DFT results

[PBE] ZnSiN2 (P3m1), -1% uniaxial strain along [0001]: volume = 10.7 Å³/atom
[PBEsol] Ta3V3GaGe (R3, no. 146), (10-10) biaxial strain, ε = +0.75%: volume = 15.1 Å³/atom